Q: What does DFT (r2SCAN) give for diffusion of interstitial vanadium in zinc-blende aluminum arsenide (+2 charge state, unpaired electrons: 3)?
A: The migration barrier (in all three dimensions) is 1.80 eV.

Q: What does DFT (r2SCAN) give for Va_Cu-mediated Co_Cu diffusion in fcc copper?
A: The migration barrier (in all three dimensions) is 0.81 eV, the top of the highest hop in which the guest moves is 0.81 eV, the activation energy of diffusion is 1.99 eV, the vacancy formation energy is 1.18 eV and the solute-vacancy binding energy (positive if they attract) is -0.01 eV.
In experiments on Cu (Fm-3m), the activation energy of diffusion is 226 kJ/mol (for Co).

Task: estimate the RPA+ on r2SCAN's orbitals result for diffusion of interstitial Ca in monoclinic hafnium dioxide (+2 charge state) (remark: this method missed its lab check).
Answer: migration barrier (within the (-1 0 2) plane) 2.42 eV

Task: estimate the DFT (r2SCAN) result for Zn migration by the interstitial mechanism in C (diamond-cubic, charge 0) (remark: At the lowest form the closed shell isn't the lowest electronic state; In r2SCAN, at the lowest form, the triplet lies only -0.04 eV from the closed shell before it relaxes, and no path was calculated in it).
Answer: migration barrier (along [1 0 -1]) 2.07 eV

Q: What does DFT (r2SCAN) give for diffusion of interstitial Sn in θ-aluminium oxide (+4 charge state) (remark: r2SCAN's barrier changed by +0.51 eV from the smaller supercell to the larger, so it may not be converged in the cell's size; In r2SCAN a form with the displaced host atom further from the guest, or the host further rearranged, lies up to 0.4 eV below the lowest compact form; The r2SCAN search in 100 sites also met a path whose top is at only about 1.6 eV)?
A: The migration barrier (along [0 0 1]) is 2.20 eV, the upper bound on the migration barrier (within the (1 0 0) plane) is 2.58 eV and the upper bound on the migration barrier (in all three dimensions) is 2.76 eV.

Task: estimate the DFT (r2SCAN) result for Si migration by the interstitial mechanism in GaN [P63mc] (wurtzite, charge +4) (remark: In r2SCAN another form that isn't compact lies up to 0.1 eV below the one that the barrier counts from).
Answer: migration barrier (within the (0 0 1) plane) 1.90 eV and upper bound on the migration barrier (in all three dimensions) 2.04 eV

Task: estimate the RPA+ on r2SCAN's orbitals result for Y vacancy diffusion in rhombohedral yttrium oxyfluoride (-3 charge state) (remark: not checked against measurements).
Answer: migration barrier (one hop, over the shortest distance, 3.58 Å) 3.40 eV

Task: estimate the hybrid DFT (HSE06) result for In migration by the interstitial mechanism in Y2O3 [Ia-3] (bixbyite, charge +3).
Answer: migration barrier (in all three dimensions) 1.46 eV

Q: What does CCSD(T) embedded in RPA+ give for diffusion of interstitial P in rutile germanium oxide (+3 charge state) (remark: this method missed its lab check)?
A: The migration barrier (in all three dimensions) is 3.02 eV.

Task: estimate the RPA+ on r2SCAN's orbitals result for K migration by the interstitial mechanism in Ge (diamond-cubic, charge +1).
Answer: migration barrier (in all three dimensions) 1.39 eV

Q: What does RPA+ on r2SCAN's orbitals give for Va_C-mediated O_C diffusion in 4H-silicon carbide (neutral) (remark: this method missed its lab check)?
A: The migration barrier (within the (0 0 1) plane) is 3.23 eV.

Task: estimate the DFT (r2SCAN) result for Va_Zn-mediated Na_Zn diffusion in zinc-blende ZnSe (-3 charge state) (remark: The guest and the vacancy have formal charges of one sign, so they may repel, and be kept together only by the definition; In r2SCAN a form with the empty site further from the guest, or the host further rearranged, lies up to 0.2 eV below the lowest compact form; The r2SCAN search in 128 sites also met a path whose top is at only about 1.0 eV).
Answer: migration barrier (in all three dimensions) 1.20 eV

Q: What does r2SCAN on a learned potential's paths give for N vacancy diffusion in TiVN2 [P4/mmm] (path: the easiest)?
A: The migration barrier is 2.92 eV.

Task: estimate the RPA+ on r2SCAN's orbitals result for diffusion of interstitial Na in ordered zinc-blende In0.5Ga0.5As (+1 charge state).
Answer: migration barrier (within the (0 0 1) plane) 0.82 eV

Q: What does DFT (r2SCAN) give for Co migration by the interstitial mechanism in SrTiO3 (tetragonal, charge +2, unpaired electrons: 1) (remark: The search reached its limit of time before it had tried every likely hop, so a lower path is likelier than usual; If the spin changes on the way, to 3 unpaired electrons, the barrier in r2SCAN could be as low as 1.56 eV; If the spin changes on the way, to 3 unpaired electrons, the barrier in HSE06 could be as low as 1.48 eV; this method missed its lab check)?
A: The migration barrier (in all three dimensions) is 1.70 eV.

Q: What does DFT (r2SCAN) give for C migration by the interstitial mechanism in LaAlO3 [R-3c] (rhombohedral, charge +4)?
A: The migration barrier (within the (0 0 1) plane) is 1.92 eV and the upper bound on the migration barrier (in all three dimensions) is 2.02 eV.